Simulation summary

A 2D sheet of bulk Janus 2H-MoSSe (2 monolayers) was studied in r²SCAN+D3(BJ), where its average nearest-neighbor distance equals 2.446 Å, its out-of-plane distance between the outermost atoms equals 9.573 Å and its average layer spacing d<sub>avg</sub> equals 6.359 Å.
A neutral V vacancy in VOF in P41212 (24-atom cell, from the pure elements) was studied in PBEsol, where its defect formation enthalpy ΔH<sub>f</sub> equals 1.48 eV.
Pt2Ag3 in P2/m was studied in r2SCAN, where its unit-cell edge length a equals 6.969 Å, its lattice constant b equals 2.803 Å and its c-axis lattice parameter equals 8.684 Å.
Au substituting for Co in CoNi3Al4 in P4/mmm (1 in 8) was studied in mBEEF, where its DOS within ~0.4 eV of E<sub>F</sub> equals 0.371 states/eV per atom, its spin polarisation of the electronic states near the Fermi level equals -3.26 %, its total magnetic moment per cell equals 9.101 Bohr magnetons and its largest single-site spin moment (m<sub>max</sub>) equals 1.247 Bohr magnetons.
The (11-20) surface of BaAuGa2 in R-3m (4.4 Å film) was studied in TM, where its WF equals 3.43 eV.
Ca<sub>7</sub>Pd<sub>2</sub>Au<sub>2</sub> in Imm2 was studied in HSE06, where its DOS within ~0.4 eV of E<sub>F</sub> equals 0.441 states/eV per atom.
Within HSE06, a neutral La monovacancy in LaRuRhAs<sub>2</sub> in I-4m2 (25-atom supercell, referenced to the pure elements) (remark: doubtful: it includes the strain energy of another functional's geometry) is found to have a defect formation enthalpy ΔH<sub>f</sub> of 3.62 eV.
Within BEEF-vdW, ZrNiBi in Cmcm (remark: doubtful: it includes the strain energy of another functional's geometry) is found to have a formation enthalpy of -0.37 eV/atom.
Within r2SCAN, BaFeCoP<sub>2</sub> in I-4m2 is found to have a V/N of 17.6 Å³/atom.
Within HSE06, a (110)-oriented surface of Nb<sub>6</sub>CP<sub>2</sub> in C2/m (thickness t = 6.3 Å) is found to have a WF of 3.66 eV.
Within PBEsol, FeW<sub>3</sub> in Fm-3m is found to have a min. optical phonon freq. at Γ (imag. as negative) of 154.9 cm^-1.
Within SOGGA, Ba<sub>2</sub>UMnS<sub>4</sub>O<sub>2</sub> in I4/mmm is found to have a largest single-site spin moment (m<sub>max</sub>) of 4.099 Bohr magnetons.